Simulation summary

non-crystalline SiO2 having 1.4 free OH groups per nm² of surface, one impact of a neutral 25 eV O atom, incident along the normal, aimed at a point 0.1 Å from the highest Si atom, on a line that passes 1.28 Å from O at the top and 1.96 Å from H 0.1 Å above the top, slab at 0 K, at the moment of the greatest force on the projectile by r2SCAN molecular dynamics (remark: one trajectory, not a mean; a learned potential made the glass) => force on the projectile 83.2 eV/Å, distance from the projectile to the nearest Si atom 1.12 Å, depth of the projectile (below the host's highest atom, negative above it) -0.09 Å
MoS2 in the monolayer limit, one impact of a neutral 75 eV Ar atom, along the surface normal, aimed 0.1 Å off the outermost atom (S), line of flight 0.10 Å from S at the top and 1.73 Å from Mo 1.6 Å down from the top, substrate at 0 K, at maximum projectile force by r2SCAN molecular dynamics (remark: one trajectory, not a mean) => force on the projectile 127.6 eV/Å, distance from the projectile to the nearest S atom 1.23 Å, depth of the projectile (below the host's highest atom, negative above it) -1.02 Å, kinetic energy of the projectile 25.07 eV
fluorinated monoclinic HfO2(-111), with 18.3 F per nm², after adding 3.1 HF per nm², one impact of a neutral 25 eV Ar atom, normal incidence, b = 1.60 Å and 0.76 Å to F atoms at 2.5 Å and 3.6 Å below the top respectively, T_s = 0 K, taken at maximum projectile force by r2SCAN molecular dynamics (remark: one trajectory, not a mean) => force on the projectile 22.8 eV/Å, distance from the projectile to the nearest F atom 1.63 Å, depth of the projectile (below the host's highest atom, negative above it) 2.41 Å